First-principles data

U-Ti compound UTi (#51), (014) facet by GGA-PBEsol => surface formation energy 2.24 J/m2
magnesium chromium nitride (MgCrN2) (#166), (10-14) facet by r²SCAN => surface formation energy 0.95 J/m2
Fe9Mn6CrTi6Zr2(10-14) slab (#166) by r²SCAN => surface formation energy 2.41 J/m2
ScCa4AsS4(001) slab (#129) by r²SCAN => surface formation energy 0.49 J/m2
Ti5VNi4 (P4/m), (130) surface by r²SCAN => surface formation energy 2.01 J/m2
SiO2 (I-42d), (211) surface by r²SCAN (remark: may be polar) => surface formation energy 1.98 J/m2 [measured: SiO2 (amorphous): mean surface energy 0.26 J/m² (296 K, total surface energy (enthalpy), heat of solution)]
Fe-Ni compound FeNi (#227), (331) facet by GGA-PBEsol => surface formation energy 2.62 J/m2
cesium lanthanum fluoride (Cs2LaF5) (#63), (111) facet, different surface termination by r²SCAN => surface formation energy 0.26 J/m2
VSBr (Pmmn), (012) surface by r2SCAN+rVV10 => surface formation energy 0.21 J/m2
niobium manganese aluminum carbide (NbMn2AlC2) (#194), (20-21) facet by r²SCAN => surface formation energy 1.66 J/m2
WTaFeMnPb2Sr2O12(010) slab (#9) by r²SCAN => surface formation energy 1.34 J/m2
orthorhombic BaSi2(001) slab by r²SCAN => surface formation energy 0.48 J/m2
Mn-Co-Be compound Mn2CoBe (#136), (110) facet by r²SCAN => surface formation energy 2.01 J/m2
Zr-Nb-Mn compound Zr2Nb4Mn7 (#166), (10-17) facet, spin-restricted by GGA-PBEsol => surface formation energy 2.91 J/m2
Fe2CuO2F4(001) slab (#136) by r2SCAN+rVV10 => surface formation energy 0.99 J/m2
manganese iron boride (MnFeB) (#46), (211) facet by r²SCAN => surface formation energy 2.41 J/m2